Calculated properties

grain boundary diffusion of Pd along the Σ5 (210)[001] symmetric tilt grain boundary in fcc Ir by r2SCAN (remark: this method missed its lab check) => energy of the substitutional Pd above the most stable state of Pd there 0.00 eV, energy of the pair of substitutional Pd and a vacancy on Ir sites above the most stable state of Pd there 1.27 eV, energy of the Pd interstitial or interstitialcy above the most stable state of Pd there 1.84 eV